Calculated properties

DFT-PBEsol run on Ni3MgSi2 (P6_3/mmc, no. 194) finished: magnetization M = 0.00 μ_B/atom
DFT-r2SCAN run on MoScGe (P-62m, no. 189) finished: heat of formation = -0.44 eV/atom
r2SCAN+rVV10 run on Cs4O (I4_1/amd, no. 141), (201) surface finished: surface energy per unit area = 0.08 J m-2
phonons at Γ and the response to a field (r2SCAN+rVV10) run on ordered CdTe0.25S0.75 (Pmn2_1, no. 31) finished: static dielectric constant ε_s (AMSET input) = 9.4, effective polar phonon frequency in energy units = 31 meV
strained cells' stresses (r2SCAN) run on GaZn2CuS4 (I-42m, no. 121) finished: longitudinal modulus used as AMSET input = 132 GPa
linear response in r2SCAN run on delta′-Ti2N finished: electron-phonon coupling constant = 0.34
DFT-r2SCAN run on monoclinic Cr3Se4 finished: CIELAB a* − b* = 5.4
DFT-r2SCAN run on GdTeCl (Pmmn, no. 59) finished: magnetization M = 0.00 μ_B/atom
AMSET without the carriers' screening of phonons (r2SCAN's bands fitted to HSE06's, with spin-orbit coupling) run on CdCu2SiTeS3 (Cm, no. 8) finished: Fröhlich scattering fraction for holes in the impurity-free crystal at 600 K = 93 %, AMSET p-type PF_best/PF_worst at 600 K and the optimal doping for the best axis = 5.0, peak thermoelectric power factor (PF) for holes along the most favorable axis calculated with AMSET at 600 K = 34.5 μW/(cm K²), hole conductivity σ_p from AMSET (10¹⁹ holes/cm³, 600 K) = 15 S/cm, hole mobility at p = 10¹⁹ cm⁻³ and 600 K (AMSET) = 10 cm²/(V s)
DFT-r2SCAN run on Ag3Se4Cl (R3m, no. 160), (11-20) surface finished: surface energy per unit area = 0.30 J m-2
r2SCAN+rVV10 run on NbBa3O6 (P1, no. 1) finished: D_calc = 5.78 g/cm3, E_compound − E_competing phases = 96 meV atom⁻¹, cohesive energy (E_coh) = 5.96 eV/atom
DFT-r2SCAN run on Cd2Si2AsP3 (C2, no. 5) finished: lattice thermal conductivity along the most conductive direction at room temperature (BTE, r2SCAN) = 10.45 W/(m·K)